Computed values

Compound & Symmetry & Theory & Enthalpy of formation [eV atom⁻¹] \\
\hline
BiAlS3 & Ama2 & HSE06+D3 & -0.76 \\
orthorhombic ordered Sn$_{0.5}$Ge$_{0.5}$O$_2$ & Cmmm, no. 65 & r²SCAN+rVV10 & -1.88 \\